Si dangling bond (backed by three C) with added SH near the interface of SiO2 on the polar faces of 4H-SiC (model 3), depth 0.7 Å in the 4H-SiC, SiO2 on Si-face (0001), interface 1 by TASK (remark: one site in one model; shallow levels aren't counted; a lower structure may be missing; its depth differs with its charge) → most stable charge state from the VBM to the CBM of 4H-SiC 0.00 e